LDA (VWN) run on CuIr2Nb (space group I4/mmm) finished: average DOS within approximately ±0.4 eV of the Fermi level = 0.612 states/eV per atom
DFT (LDA) run on Y3Ru2Au (space group P4/mmm) finished: average DOS within approximately ±0.4 eV of the Fermi level = 0.528 states/eV per atom
BEEF-vdW run on WMo2VSe8 (space group P3m1), Bi substituting for Mo (site 2 of 2), 1 in 6 finished: average DOS within approximately ±0.4 eV of the Fermi level = 0.261 states/eV per atom, spin polarization ratio near the Fermi energy = -14.49 %, net spin magnetic moment per cell = 2.91 μB, largest atomic spin magnetic moment = 1.026 μB
DFT (r2SCAN) run on Ni3Pt4Fe (space group P4mm) finished: average DOS within approximately ±0.4 eV of the Fermi level = 0.902 states/eV per atom, spin polarization ratio near the Fermi energy = -53.47 %, largest atomic spin magnetic moment = 3.382 μB
hybrid DFT (HSE06) run on MoTa2 (space group P-3m1), W(Ta) (next to 6 Mo and 2 Ta), substituted fraction x = 1/24 finished: average DOS within approximately ±0.4 eV of the Fermi level = 0.765 states/eV per atom
hybrid DFT (HSE06) run on Ru3Co3Ge2Si4 (space group Amm2), neutral Co-on-Si antisite (next to 4 Co, 2 Ge, 4 Ru and 4 Si), 36-atom cell finished: average DOS within approximately ±0.4 eV of the Fermi level = 0.231 states/eV per atom, spin polarization ratio near the Fermi energy = 37.17 %, net spin magnetic moment per cell = 11.93 μB, largest atomic spin magnetic moment = 2.150 μB
hybrid DFT (HSE06) run on CoMn2S6 (space group C2/m) finished: average DOS within approximately ±0.4 eV of the Fermi level = 0.219 states/eV per atom, spin polarization ratio near the Fermi energy = 39.24 %, largest atomic spin magnetic moment = 3.347 μB
hybrid DFT (HSE06) run on Ti7C2N5 (space group R-3m), P(N) (site 3 of 3), dopant: P, 20% finished: average DOS within approximately ±0.4 eV of the Fermi level = 0.303 states/eV per atom
r2SCAN+rVV10 run on MoNbSe3Te (space group P-3m1), As(Se) (site 3 of 3), substituted fraction x = 1/18 finished: average DOS within approximately ±0.4 eV of the Fermi level = 0.532 states/eV per atom
mBEEF run on FeTaSi (space group Pnma) finished: average DOS within approximately ±0.4 eV of the Fermi level = 0.646 states/eV per atom
DFT (r2SCAN) run on Hf3CN2 (space group P4/mmm), Pb(Hf) (next to 2 C and 4 N), substituted fraction x = 1/24 finished: average DOS within approximately ±0.4 eV of the Fermi level = 0.238 states/eV per atom
DFT (r2SCAN) run on CrW5N6 (space group P3m1), neutral W(Cr), 48-atom host supercell finished: average DOS within approximately ±0.4 eV of the Fermi level = 0.584 states/eV per atom, spin polarization ratio near the Fermi energy = 0.24 %, net spin magnetic moment per cell = 6.289 μB, largest atomic spin magnetic moment = 1.725 μB
MS-PBEl run on Ga3Co4Ge (space group R3) finished: average DOS within approximately ±0.4 eV of the Fermi level = 0.686 states/eV per atom, spin polarization ratio near the Fermi energy = -31.17 %, largest atomic spin magnetic moment = 0.831 μB
OFR2 run on B2 ruthenium aluminide, Lu(Ru), substituted fraction x = 1/16 finished: average DOS within approximately ±0.4 eV of the Fermi level = 0.749 states/eV per atom
v2-sregTM run on Ru2BiLaO6 (space group R3) finished: average DOS within approximately ±0.4 eV of the Fermi level = 0.751 states/eV per atom
BLYP run on LaY4Se5 (space group R-3m) finished: average DOS within approximately ±0.4 eV of the Fermi level = 0.541 states/eV per atom
DFT-PBEsol run on In8YLa2Ca (space group R3m) finished: average DOS within approximately ±0.4 eV of the Fermi level = 0.603 states/eV per atom, energy of mixing ΔE_mix (reference states: CaY3In8 and CaLa3In8, both in space group R3m) = 7.501 meV/atom
DFT-PBEsol run on SrN (strontium mononitride) (space group C2/m) finished: average DOS within approximately ±0.4 eV of the Fermi level = 0.477 states/eV per atom
DFT (LDA) run on In4GaAs4N (space group I4/m) finished: average DOS within approximately ±0.4 eV of the Fermi level = 0.409 states/eV per atom
DFT-PBEsol run on Zn9Mg2Ca (space group C2/m) finished: average DOS within approximately ±0.4 eV of the Fermi level = 0.280 states/eV per atom
hybrid DFT (HSE06) run on Hf4C2AsTe (space group P-6m2), B(C), substituted fraction x = 1/8 finished: average DOS within approximately ±0.4 eV of the Fermi level = 0.292 states/eV per atom
GFN1-xTB (tight binding) run on SnGe2Si4 (space group P1) finished: average DOS within approximately ±0.4 eV of the Fermi level = 0.113 states/eV per atom
hybrid DFT (HSE06) run on AlZnPtRu (space group F-43m), neutral Al(Ru), 32-atom host supercell finished: average DOS within approximately ±0.4 eV of the Fermi level = 0.166 states/eV per atom
r2SCAN+D3(BJ)-ATM run on ZnAg7Au3 (space group P3), Cu(Au), substituted fraction x = 1/9 (remark: doubtful) finished: average DOS within approximately ±0.4 eV of the Fermi level = 0.242 states/eV per atom
DFT-PBEsol run on In3Rh2Hf3 (space group P-62m), Pt(Rh), substituted fraction x = 1/6 (remark: doubtful) finished: average DOS within approximately ±0.4 eV of the Fermi level = 0.479 states/eV per atom
SCAN+rVV10 run on In2Mg6N (space group P4/mmm) finished: average DOS within approximately ±0.4 eV of the Fermi level = 0.321 states/eV per atom
SG4 run on PtK4P2 (space group R-3m) (remark: doubtful: a missing or small moment may come from starting with too little spin, or none) finished: average DOS within approximately ±0.4 eV of the Fermi level = 0.647 states/eV per atom
DFT (r2SCAN) run on BiY4As2Se (space group P2/m), neutral V(As) (site 1 of 2), 32-atom host supercell finished: average DOS within approximately ±0.4 eV of the Fermi level = 0.308 states/eV per atom
optB88-vdW run on Pt4Si (space group P4/nmm) finished: average DOS within approximately ±0.4 eV of the Fermi level = 0.629 states/eV per atom
DFT (r2SCAN) run on GaCu4Pd7 (space group P-3m1) finished: average DOS within approximately ±0.4 eV of the Fermi level = 0.548 states/eV per atom
DFT (r2SCAN) run on Co3Si (space group P63/mmc), Sn(Co), substituted fraction x = 1/18 finished: average DOS within approximately ±0.4 eV of the Fermi level = 1.051 states/eV per atom
r2SCAN+SOC run on NiAs-type aluminum arsenide (space group P63/mmc), Ta(Al), substituted fraction x = 1/18 finished: average DOS within approximately ±0.4 eV of the Fermi level = 0.198 states/eV per atom